First-principles data

PBE0-D3(BJ) on r²SCAN+rVV10 geometries gives the reaction B-N + H2O → B-OH + H-N of one molecule with one B-N bond in Si28B24N54C8H10 model of amorphous SiBCN with 8 at.% hydrogen (one 1.45 Å bond, chosen for its low-lying saddle point, between the attacked B (bonded to 3 N) and the leaving N (bonded to 1 H and 2 B, at 104° and 118° to the bond)) (remark: barely checked against measurements; the glass is a bond-switching model; this glass's gap and easiest reactions may be those of defects; probably about 0.2 eV too low, to judge by coupled cluster on molecules; the attacked bond doesn't fully break) a saddle-point energy (isolated molecule + pristine glass taken as zero) of -0.25 eV.

optB88-vdW//r²SCAN+rVV10 gives the reaction [C4H9S]* + Hf(NMe2)4 → NMe2* + [C4H9S]Hf(NMe2)3 (Hf(NMe2)4 = tetrakis(dimethylamido)hafnium) at a full inhibitor layer of butanethiol (bound by BuSH → C4H9S* + H*; 0.7 per nm²) on dried a-SiO2 substrate with strained Si exposed at the surface and free OH at 1.4 groups/nm² (1.45 nm² supercell) (remark: not checked against measurements; an unconfirmed saddle; one patch of a glass that a learned potential made; the slab has a lower form) an energy of the transition state with respect to the separated reactants of -0.62 eV and a ΔE‡ (from the adsorbed state) of 1.56 eV.

r²SCAN+rVV10 gives the reaction Si-H* + MoOF4 → Si-F* + MoHOF3 on H-passivated Si(100)-2×1 with each dimer atom bonded to one H (1.18 nm² supercell) (remark: this method missed its lab check on barriers) an energy of the transition state with respect to the separated reactants of 0.41 eV.

ωB97M-V//r²SCAN+rVV10 gives the reaction [C2H5O]* + HfCl4 → Cl* + [C2H5O]HfCl3 at a full inhibitor layer of ethanol (bound by EtOH + OH* → C2H5O* + H2O; 5.4 per nm²), less one molecule per cell, on a-Al2O3 slab with 7.2 surface OH per nm² (1.11 nm² supercell) (remark: not checked against measurements; from a constrained structure, not a true saddle; one patch of a glass that a learned potential made; the products lie above the transition state; the slab has a lower form) an energy of the transition state with respect to the separated reactants of -0.62 eV.

HSE06-D3(BJ)//r²SCAN+rVV10 gives the reaction O-H* + BCl3 → O-BCl2* + HCl on amorphous Si2N2O with 1.7 NH2, 3.4 OH and 3.4 NH per nm² (1.18 nm² cell) (remark: r2SCAN+rVV10 missed its lab check on barriers; a lower path may exist; a proton moves first, over the path's highest saddle; its edge-sharing tetrahedra may be unusually reactive; one patch of a glass that a learned potential made; the slab has a lower form) a transition-state energy (relative to the separated reactants, after a proton's move) of -1.36 eV and a transition-state energy of a proton's move on adsorption (relative to the separated reactants) of -0.95 eV.

r²SCAN+rVV10 predicts that the reaction Mo(NMe2)4 → Mo(NMe2)3* + NMe2* (with further changes of bonds; Mo(NMe2)4 = tetrakis(dimethylamido)molybdenum) on wurtzite-structure (B4) CoO(0001) with 5.7 bridging OH per nm², standing in for the native oxide of cobalt (1.40 nm² supercell) (remark: this method missed its lab check on barriers) has an energy of the transition state with respect to the separated reactants of -1.24 eV.

optB88-vdW//r²SCAN+rVV10 gives the reaction Ru(dmbd)(CO)3 → C9H9O3Ru* + H* (by C-H scission; Ru(dmbd)(CO)3 = tricarbonyl(2,3-dimethylbutadiene)ruthenium) at a full inhibitor layer of (dimethylamino)trimethylsilane (bound by SiMe3(NMe2) → SiC5H14N* + ½ H2; 1.9 per nm²) on clean Ru(0001) surface (1.57 nm² supercell) (remark: not checked against measurements; the inhibitors move aside, over an unknown barrier) an energy of the transition state with respect to the separated reactants of 0.65 eV, a ΔE‡ (from the adsorbed state) of 1.31 eV, a change in transition-state energy due to the inhibitor (inhibited − uninhibited, most favorable site on each) of 3.52 eV and a ΔE, separated reactants → adsorbed products of -0.14 eV.

RPBE//r²SCAN+rVV10 gives the reaction AsH3(g) → AsH2* + H* (dissociative adsorption; AsH2 goes to the Ge atom and H to the Sn atom) at neighbouring atoms of two dimers in one row (bare Ge and bare Sn) on adsorbate-free Ge(001)-(2×1) (2.56 nm² surface cell) (remark: r2SCAN+rVV10 missed its lab check on barriers) an E_TS − E(separated reactants) of 0.45 eV and a reverse barrier of 0.83 eV.